Calculations on GaO4SrY in I4mm, No. 107 with PBE (remark: without LO-TO splitting) yield a highest optical phonon frequency at Γ of 675 cm-1. Calculations on Zn2NCl in P3m1 (+2% biaxial strain in the (0001) plane) with PBE+D3(BJ) yield a lattice constant a of 3.513 Å, a lattice parameter c of 6.401 Å, a crystal density of 4.375 g/cc, an average distance from each atom to its closest neighbor of 2.068 Å, a smallest first-neighbour distance of chlorine of 2.459 Å and a largest Cl–ligand distance in the first coordination shell of 2.459 Å. Calculations on Pb4SSe2Te in C2/m, No. 12 with LDA (VWN) (remark: doubtful) yield a direction-averaged hole mass m_h (harmonic mean) of 0.108 mₑ. With PBEsol, we obtain for AsPTa2 in Imm2, No. 44 (+1.6% biaxial strain in the (100) plane, other dimensions held) an energy relative to the unstrained structure of 11.23 meV/atom and an average in-plane stress (σ_xx + σ_yy)/2 (tensile > 0) of 6.784 GPa.